{"compound": "P63/mmc Ru(10-11) on P21 AsS2(100)", "method": "r²SCAN+rVV10", "closest atomic contact across the interface [Å]": 2.26, "interface dipole potential step ΔV [eV]": 0.34}
{"compound": "Fd-3m Bi2Ir2O7(100) on Ia-3 In2O3(100)", "method": "r²SCAN+rVV10", "closest atomic contact across the interface [Å]": 2.04}